Computed values

ordered InP0.75As0.25 (Pmm2), neutral In-site vacancy (next to 1 As and 3 P), 32-atom supercell, referenced to the pure elements
functional: HSE06
remark: doubtful: it includes the strain energy of another functional's geometry
formation energy: 5.3 eV

In2GaAlP4 (P3m1), neutral native Al interstitial, 32-atom supercell, referenced to the pure elements
functional: r2SCAN+D3(BJ)
remark: doubtful: it includes the strain energy of another functional's geometry
formation energy: 2.8 eV

Ca2AuCuP2 (P-6m2), Mn dopant on an Au site, sublattice concentration 1/4
functional: PBEsol
DOS near EF (about ±0.4 eV): 0.279 states/eV per atom
spin polarization near EF: -30.70 %
total spin magnetic moment of the cell: 3.37 μ_B
maximum spin magnetic moment on a single atom: 2.653 μ_B

La2AgIn3 (P3m1), (11-20) surface plane, 7.3 Å thick film
functional: HSE06
remark: doubtful: it includes the strain energy of another functional's geometry
surface energy per unit area: 1.0 J m-2

Mg3CuAl3Ge2 (P-62m)
functional: optB88-vdW
volume: 18 Å3/atom

NiAgZn4 (C2/m), (100) surface, 8.6 Å film
functional: OFR2
vacuum work function: 3.7 eV

ZrTi3CrC5 (R3m), neutral C-site vacancy (site 1 of 5), 40 atoms/cell
functional: r2SCAN+rVV10
remark: doubtful: the cells may differ in a second way, such as a distortion that only some of them made, so their differences needn't come from the stated change
DOS near EF (about ±0.4 eV): 0.324 states/eV per atom

TiTa2Ru4Al (R-3m), (11-20) surface plane, 6.5 Å thick film
functional: r2SCAN+SOC
remark: doubtful: it includes the strain energy of another functional's geometry
surface energy per unit area: 2.7 J m-2

Ta5Sn, thin film exposing the (010) face, around 14 Å thick, {110} surface in the parent cubic setting
functional: r²SCAN
DOS near EF (about ±0.2 eV): 0.846 states/eV per atom

InCrS3, P dopant on a S site (next to 1 Cr and 2 In) in a sheet, sublattice concentration 1/12
functional: MS0
total spin magnetic moment of the cell: 11 μ_B
maximum spin magnetic moment on a single atom: 2.926 μ_B

RaCd2As2 (P-3m1), (11-20) surface plane, 4.5 Å thick film
functional: HSE06
nearest-neighbor distance averaged over all atoms: 2.786 Å
slab thickness between the outermost nuclei: 2.359 Å
min. internuclear distance: 2.641 Å

LaFeSi3 (I4mm), neutral La-site vacancy, 25 atoms/cell
functional: HSE06
remark: doubtful: the average over energy may be far from the value at the Fermi level itself, and can even change the other way
DOS near EF (about ±0.4 eV): 0.375 states/eV per atom

Mg2La3In4 (C2/m), (0 1 0) surface plane, 9.9 Å thick film
functional: HSE06
DOS near EF (about ±0.2 eV): 0.549 states/eV per atom

LiLuS2 (R-3m), neutral S vacancy, 28-atom cell, from the pure elements
functional: PBEsol
formation energy: 4.7 eV

Ni3In7 (Im-3m), neutral native In interstitial, 40 atoms/cell
functional: HSE06
DOS near EF (about ±0.4 eV): 0.201 states/eV per atom

tin arsenide (SnAs), two-dimensional crystal
functional: HSE06
electron affinity: 3.9 eV

TaPd2 (I4/mmm), (001) surface, 12.5 Å film
functional: HSEsol
calculated band gap: 0.0 eV

L12 MnNi3, Ti dopant on a Ni site, sublattice concentration 1/24
functional: r2SCAN+rVV10
remark: doubtful
DOS near EF (about ±0.4 eV): 0.591 states/eV per atom
spin polarization near EF: -23.02 %
total spin magnetic moment of the cell: 42.18 μ_B
maximum spin magnetic moment on a single atom: 3.602 μ_B

LiLa2FeO6 (R-3), Zn dopant on a Fe site, sublattice concentration 1/4
functional: HSE06
remark: not the ground state
total spin magnetic moment of the cell: 12 μ_B
maximum spin magnetic moment on a single atom: 2.711 μ_B

Zr2PdAl (P4/mmm)
functional: r2SCAN+D3(BJ)
formation energy: -0.6 eV per atom

Ti2VAu (P4/mmm), Ni dopant on an Au site, sublattice concentration 1/8
functional: HISS
DOS near EF (about ±0.4 eV): 0.732 states/eV per atom

γ-titanium aluminide, neutral Al-site vacancy, 32 atoms/cell
functional: r²SCAN
mean outward displacement of first-shell atoms from the defect site: 0.008 Å
maximum host-atom displacement Δr_max: 0.008 Å

TiSn2PtSe8 (P2/m), neutral Se antisite on the Sn site (site 2 of 2), 24 atoms/cell
functional: r2SCAN+SOC
DOS near EF (about ±0.4 eV): 0.158 states/eV per atom

Ca2Ga7Ge (P-4m2), neutral Ga-site vacancy (site 3 of 5), 30 atoms/cell
functional: PBEsol
DOS near EF (about ±0.4 eV): 0.314 states/eV per atom